Simulation summary

compound; symmetry; case; method; remark; defect formation energy E^f for a mid-gap Fermi level [eV]
Ge3TeSe2; P3m1; selenium vacancy, site 1c at 2/3 1/3 0.12, in the growth that favours it most; r²SCAN+rVV10 with HSE06 band edges; further charges may be stable; 2.17